substitutional Sb on one Si site 0.5 Å below the Si-terminated (112) surface of tetragonal MoSi2 / rev-vdW-DF2 / perpendicular height of antimony measured from the outermost atoms of the clean surface 0.01 Å / distance of Sb from the ideal lattice position 0.48 Å / closest antimony–silicon contact distance 2.81 Å / closest antimony–molybdenum contact distance 2.83 Å / atoms-in-molecules (AIM) charge of antimony -0.07 e / Δr_max (host atoms) 0.56 Å